First-principles data

Within r2SCAN shifted to the HSE06 gap, YSc(AsO$_{4}$)$_{2}$ [No. 119] is found to have an onset of direct absorption at 1 per μm of 6.33 eV, a calculated onset above band gap of 0.39 eV, an onset of direct absorption at 10 per μm of 6.69 eV, a direct absorption at 589 nm of 0.00 per μm and an efficiency of an ideal solar cell 0.5 μm thick by direct absorption of 0.0 %.
Within r2SCAN+U shifted to the HSE06 gap, K2UBr5 [Pnma] is found to have an onset of direct absorption at 1 per μm of 3.13 eV, a calculated onset above band gap of 0.01 eV, an onset of direct absorption at 10 per μm of 3.66 eV, a direct absorption at 589 nm of 0.00 per μm and an efficiency of an ideal solar cell 0.5 μm thick by direct absorption of 3.1 %.
Within r2SCAN shifted to the HSE06 gap, K$_{3}$TeO$_{3}$F$_{3}$ [No. 146] is found to have an onset of direct absorption at 1 per μm of 4.97 eV, a calculated onset above band gap of 0.24 eV, an onset of direct absorption at 10 per μm of 5.94 eV, a direct absorption at 589 nm of 0.00 per μm and an efficiency of an ideal solar cell 0.5 μm thick by direct absorption of 0.0 %.
PbNi(SeO4)2 [R-3] was studied in r2SCAN+U shifted to the HSE06 gap, where its onset of direct absorption at 1 per μm equals 5.45 eV, its calculated onset above band gap equals 0.51 eV, its onset of direct absorption at 10 per μm equals 5.73 eV, its direct absorption at 589 nm equals 0.00 per μm and its efficiency of an ideal solar cell 0.5 μm thick by direct absorption equals 0.0 %.
Pm$_{2}$P$_{3}$N$_{7}$ [No. 15] was studied in r2SCAN shifted to the HSE06 gap (remark: 4f levels left out), where its onset of direct absorption at 1 per μm equals 4.05 eV, its calculated onset above band gap equals 0.28 eV, its onset of direct absorption at 10 per μm equals 4.64 eV, its direct absorption at 589 nm equals 0.00 per μm and its efficiency of an ideal solar cell 0.5 μm thick by direct absorption equals 0.0 %.
Within r2SCAN+rVV10 shifted to the HSE06 gap, C$_{15}$H$_{13}$ClN$_{2}$O$_{2}$ [No. 2] is found to have an onset of direct absorption at 1 per μm of 3.51 eV, a calculated onset above band gap of 0.05 eV, an onset of direct absorption at 10 per μm of 3.52 eV, a direct absorption at 589 nm of 0.00 per μm and an efficiency of an ideal solar cell 0.5 μm thick by direct absorption of 1.2 %.
Within r2SCAN+rVV10 shifted to the HSE06 gap, CsK$_{2}$TlI$_{4}$ [No. 10] is found to have an onset of direct absorption at 1 per μm of 4.34 eV, a calculated onset above band gap of 0.12 eV, an onset of direct absorption at 10 per μm of 4.71 eV, a direct absorption at 589 nm of 0.00 per μm and an efficiency of an ideal solar cell 0.5 μm thick by direct absorption of 0.0 %.
Within r2SCAN shifted to the HSE06 gap, pentalithium aluminate [No. 59] is found to have an onset of direct absorption at 1 per μm of 6.89 eV, a calculated onset above band gap of 0.10 eV, an onset of direct absorption at 10 per μm of 7.24 eV, a direct absorption at 589 nm of 0.00 per μm and an efficiency of an ideal solar cell 0.5 μm thick by direct absorption of 0.0 %.
RbNaFe$_{2}$Br$_{8}$ [No. 12] was studied in r2SCAN+U+rVV10 shifted to the HSE06 gap, where its onset of direct absorption at 1 per μm equals 3.05 eV, its calculated onset above band gap equals 0.07 eV, its onset of direct absorption at 10 per μm equals 3.26 eV, its direct absorption at 589 nm equals 0.00 per μm and its efficiency of an ideal solar cell 0.5 μm thick by direct absorption equals 3.9 %.
Within r2SCAN+rVV10 shifted to the HSE06 gap, ThI2Cl2 [C2/m] is found to have an onset of direct absorption at 1 per μm of 3.86 eV, a calculated onset above band gap of 0.16 eV, an onset of direct absorption at 10 per μm of 4.14 eV, a direct absorption at 589 nm of 0.00 per μm and an efficiency of an ideal solar cell 0.5 μm thick by direct absorption of 0.2 %.
Within r2SCAN shifted to the HSE06 gap, Cs$_{2}$Pu$_{3}$O$_{8}$(TeO$_{3}$)$_{2}$ [No. 2] is found to have an onset of direct absorption at 1 per μm of 2.83 eV, a calculated onset above band gap of 0.03 eV, an onset of direct absorption at 10 per μm of 3.65 eV, a direct absorption at 589 nm of 0.00 per μm and an efficiency of an ideal solar cell 0.5 μm thick by direct absorption of 6.3 %.
Within r2SCAN+U shifted to the HSE06 gap, YbMnF$_{7}$ [No. 4] is found to have an onset of direct absorption at 1 per μm of 4.76 eV, a calculated onset above band gap of 0.05 eV, an onset of direct absorption at 10 per μm of 6.16 eV, a direct absorption at 589 nm of 0.00 per μm and an efficiency of an ideal solar cell 0.5 μm thick by direct absorption of 0.0 %.
NiMn$_{2}$O$_{6}$ [No. 12] was studied in r2SCAN+U+rVV10 shifted to the HSE06 gap, where its onset of direct absorption at 1 per μm equals 2.94 eV, its calculated onset above band gap equals 0.25 eV, its onset of direct absorption at 10 per μm equals 3.11 eV, its direct absorption at 589 nm equals 0.00 per μm and its efficiency of an ideal solar cell 0.5 μm thick by direct absorption equals 4.8 %.
Within r2SCAN shifted to the HSE06 gap, Au$_{2}$Al$_{2}$SeS$_{3}$ [No. 5] is found to have an onset of direct absorption at 1 per μm of 3.17 eV, a calculated onset above band gap of 0.47 eV, an onset of direct absorption at 10 per μm of 3.58 eV, a direct absorption at 589 nm of 0.00 per μm and an efficiency of an ideal solar cell 0.5 μm thick by direct absorption of 2.5 %.
CsTlBeBr$_{4}$ [No. 11] was studied in r2SCAN shifted to the HSE06 gap + SOC, where its onset of direct absorption at 1 per μm equals 4.14 eV, its calculated onset above band gap equals 0.08 eV, its onset of direct absorption at 10 per μm equals 4.52 eV, its direct absorption at 589 nm equals 0.00 per μm and its efficiency of an ideal solar cell 0.5 μm thick by direct absorption equals 0.0 %.
CsMnCl$_{3}$·2H$_{2}$O [No. 54] was studied in r2SCAN+U shifted to the HSE06 gap, where its onset of direct absorption at 1 per μm equals 5.85 eV, its calculated onset above band gap equals 0.31 eV, its onset of direct absorption at 10 per μm equals 5.96 eV, its direct absorption at 589 nm equals 0.00 per μm and its efficiency of an ideal solar cell 0.5 μm thick by direct absorption equals 0.0 %.
LaNdCl$_{6}$ [No. 174] was studied in r2SCAN+rVV10 shifted to the HSE06 gap (remark: 4f levels left out), where its onset of direct absorption at 1 per μm equals 5.77 eV, its calculated onset above band gap equals 0.08 eV, its onset of direct absorption at 10 per μm equals 5.89 eV, its direct absorption at 589 nm equals 0.00 per μm and its efficiency of an ideal solar cell 0.5 μm thick by direct absorption equals 0.0 %.
LiCoRhF$_{6}$ [No. 102] was studied in r2SCAN+U shifted to the HSE06 gap, where its onset of direct absorption at 1 per μm equals 4.09 eV, its calculated onset above band gap equals 0.13 eV, its onset of direct absorption at 10 per μm equals 4.67 eV, its direct absorption at 589 nm equals 0.00 per μm and its efficiency of an ideal solar cell 0.5 μm thick by direct absorption equals 0.0 %.
Within r2SCAN+rVV10 shifted to the HSE06 gap, Tl$_{2}$YP$_{2}$S$_{7}$ [No. 15] is found to have an onset of direct absorption at 1 per μm of 3.48 eV, a calculated onset above band gap of 0.38 eV, an onset of direct absorption at 10 per μm of 3.99 eV, a direct absorption at 589 nm of 0.00 per μm and an efficiency of an ideal solar cell 0.5 μm thick by direct absorption of 1.7 %.
27H-silicon carbide was studied in r2SCAN shifted to the HSE06 gap, where its onset of direct absorption at 1 per μm equals 4.65 eV, its calculated onset above band gap equals 1.79 eV, its onset of direct absorption at 10 per μm equals 5.35 eV, its direct absorption at 589 nm equals 0.00 per μm and its efficiency of an ideal solar cell 0.5 μm thick by direct absorption equals 0.0 %.
Within r2SCAN shifted to the HSE06 gap, SbO$_{2}$(OH) [No. 43] is found to have an onset of direct absorption at 1 per μm of 4.08 eV, a calculated onset above band gap of 0.92 eV, an onset of direct absorption at 10 per μm of 4.96 eV, a direct absorption at 589 nm of 0.00 per μm and an efficiency of an ideal solar cell 0.5 μm thick by direct absorption of 0.1 %.
RbH$_{3}$As$_{4}$O$_{12}$ [No. 1] was studied in r2SCAN shifted to the HSE06 gap, where its onset of direct absorption at 1 per μm equals 5.43 eV, its calculated onset above band gap equals 0.27 eV, its onset of direct absorption at 10 per μm equals 6.30 eV, its direct absorption at 589 nm equals 0.00 per μm and its efficiency of an ideal solar cell 0.5 μm thick by direct absorption equals 0.0 %.
Within r2SCAN+rVV10 shifted to the HSE06 gap, C$_{11}$H$_{12}$ClN [No. 4] is found to have an onset of direct absorption at 1 per μm of 3.82 eV, a calculated onset above band gap of 0.01 eV, an onset of direct absorption at 10 per μm of 3.94 eV, a direct absorption at 589 nm of 0.00 per μm and an efficiency of an ideal solar cell 0.5 μm thick by direct absorption of 0.2 %.
Within r2SCAN+U+rVV10 shifted to the HSE06 gap, KCoMnCl$_{5}$ [No. 15] is found to have an onset of direct absorption at 1 per μm of 4.28 eV, a calculated onset above band gap of 0.06 eV, an onset of direct absorption at 10 per μm of 5.65 eV, a direct absorption at 589 nm of 0.00 per μm and an efficiency of an ideal solar cell 0.5 μm thick by direct absorption of 0.0 %.
Within r2SCAN+rVV10 shifted to the HSE06 gap, Rb$_{5}$SbS$_{4}$Br$_{2}$ [No. 38] is found to have an onset of direct absorption at 1 per μm of 3.76 eV, a calculated onset above band gap of 0.27 eV, an onset of direct absorption at 10 per μm of 4.17 eV, a direct absorption at 589 nm of 0.00 per μm and an efficiency of an ideal solar cell 0.5 μm thick by direct absorption of 0.4 %.
Rb2Mg3Cl8 [C2/m] was studied in r2SCAN+rVV10 shifted to the HSE06 gap, where its onset of direct absorption at 1 per μm equals 6.40 eV, its calculated onset above band gap equals 0.15 eV, its onset of direct absorption at 10 per μm equals 7.60 eV, its direct absorption at 589 nm equals 0.00 per μm and its efficiency of an ideal solar cell 0.5 μm thick by direct absorption equals 0.0 %.
Within r2SCAN+rVV10 shifted to the HSE06 gap, FrKS [No. 129] is found to have an onset of direct absorption at 1 per μm of 3.26 eV, a calculated onset above band gap of 0.31 eV, an onset of direct absorption at 10 per μm of 3.89 eV, a direct absorption at 589 nm of 0.00 per μm and an efficiency of an ideal solar cell 0.5 μm thick by direct absorption of 2.2 %.
BaP2O6 [P212121] was studied in r2SCAN shifted to the HSE06 gap, where its onset of direct absorption at 1 per μm equals 8.28 eV, its calculated onset above band gap equals 0.89 eV, its onset of direct absorption at 10 per μm equals 9.01 eV, its direct absorption at 589 nm equals 0.00 per μm and its efficiency of an ideal solar cell 0.5 μm thick by direct absorption equals 0.0 %.
Al(NH$_{3}$)$_{2}$F$_{3}$ [No. 12] was studied in r2SCAN+rVV10 shifted to the HSE06 gap, where its onset of direct absorption at 1 per μm equals 8.20 eV, its calculated onset above band gap equals 0.05 eV, its onset of direct absorption at 10 per μm equals 9.77 eV, its direct absorption at 589 nm equals 0.00 per μm and its efficiency of an ideal solar cell 0.5 μm thick by direct absorption equals 0.0 %.
yttrium fluoroselenide [No. 11] was studied in r2SCAN shifted to the HSE06 gap, where its onset of direct absorption at 1 per μm equals 3.55 eV, its calculated onset above band gap equals 0.50 eV, its onset of direct absorption at 10 per μm equals 3.92 eV, its direct absorption at 589 nm equals 0.00 per μm and its efficiency of an ideal solar cell 0.5 μm thick by direct absorption equals 1.3 %.
YNbO$_{2}$(SeO$_{3}$)$_{2}$ [No. 64] was studied in r2SCAN shifted to the HSE06 gap, where its onset of direct absorption at 1 per μm equals 4.62 eV, its calculated onset above band gap equals 0.79 eV, its onset of direct absorption at 10 per μm equals 4.96 eV, its direct absorption at 589 nm equals 0.00 per μm and its efficiency of an ideal solar cell 0.5 μm thick by direct absorption equals 0.0 %.
Within r2SCAN shifted to the HSE06 gap + SOC, LiBiMo2O8 [I-4] is found to have an onset of direct absorption at 1 per μm of 3.74 eV, a calculated onset above band gap of 0.49 eV, an onset of direct absorption at 10 per μm of 3.76 eV, a direct absorption at 589 nm of 0.00 per μm and an efficiency of an ideal solar cell 0.5 μm thick by direct absorption of 0.4 %.